With r2SCAN meta-GGA, we obtain for hexagonal Gd<sub>25</sub>Rh<sub>53</sub> (P-6m2, No. 187) (remark: the magnetic order is undecided) a largest atomic moment of 7.13 μB, a magnetisation of 1.48 T, a size of the spin polarisation at Fermi level of 8 % and a lead of parallel spins over the best other order of 1 meV per magnetic atom.
With r2SCAN meta-GGA, we obtain for orthorhombic CScZr (Imma, No. 74) a formation energy of -0.6 eV/atom.